DFT results

When CsRbSnBr2I4 (Cm) is calculated with DFT (PBE) (remark: doubtful: the cell and its end members may not have kept one structure), the mixing energy relative to Cs2SnBr2I4 and Rb2SnBr2I4 in the Imm2 structure is -2.528 meV per atom.